When Mn2RuZnN [P4/mmm] is calculated with PBEsol, the cell length a is 3.764 Å and the lattice parameter c is 3.994 Å.
We ran BEEF-vdW on Te substituting for S (site 1 of 4) in 6R-TaS2 [R3m] (1 in 16) (remark: doubtful: the cells may differ in a second way, such as a distortion that only some of them made, so their differences needn't come from the stated change) and found that its mean density of states in a window of roughly ±0.4 eV centred on E_F is 0.537 states/eV per atom.
We ran MS1 on a (110) thin film of Zr3Ag5 (about 7 Å thick, with Au for the outermost Ag) and found that its mean density of states in a window of roughly ±0.2 eV centred on E_F is 0.581 states/eV per atom.
We ran r²SCAN on Co2NiAg [I4/mmm, no. 139] and found that its mean density of states in a window of roughly ±0.4 eV centred on E_F is 0.861 states/eV per atom, its spin polarization around the Fermi energy is -69.43 % and its highest spin magnetic moment among all atomic sites is 2.029 Bohr magnetons.
We ran r²SCAN on the (010) surface of Hf2RuSi2 [C2/m] (8.0 Å film) and found that its ⟨d_NN⟩ is 2.490 Å, its z_max − z_min of the slab's atomic positions is 6.665 Å and its shortest nearest-neighbor distance is 2.311 Å.
When a (11-20)-oriented surface of Sc2In3N5 [R3m, no. 160] (7.0 Å film) is calculated with HISS, the E_vac − E_VBM is 5.39 eV.
When HgZnSe2 [I-42d, no. 122] is calculated with HSE06, the ΔE_f is -0.58 eV atom⁻¹.
We ran r2SCAN+SOC on the (11-20) surface of La2Pt3PdSn2 [P3m1] (11.5 Å film) (remark: doubtful: it includes the strain energy of another functional's geometry) and found that its surface energy γ is 1.12 J/m2.
We ran r2SCAN+D3(BJ) on SnGeBi4Te8 [Cm, no. 8] and found that its V/N is 33.5 A^3/atom.
When a neutral vacant Zn site (VZn) (9-fold site) in BaMg6Zn4 [P-6m2, no. 187] (33-atom cell) is calculated with HSE06, the mean density of states in a window of roughly ±0.4 eV centred on E_F is 0.367 states/eV per atom.
When Sr2AgPdNi8 [P-6m2, no. 187] is calculated with WC (remark: doubtful: it includes the strain energy of another functional's geometry), the ΔE_f is 0.00 eV atom⁻¹.
When an Al atom occupying a Mg lattice site (AlMg) (site 2 of 3) in Ba2Mg3Si4 [C2/m, no. 12] (8.33% Al) is calculated with r2SCAN+rVV10, the mean density of states in a window of roughly ±0.4 eV centred on E_F is 0.277 states/eV per atom.